Calculated properties

Within GGA-PBEsol, GeSi2N4 (Pm, monoclinic) is found to have a distance from germanium to the closest atom in its first coordination shell of 1.794 Å and a distance from germanium to the furthest atom in its first coordination sphere of 1.836 Å.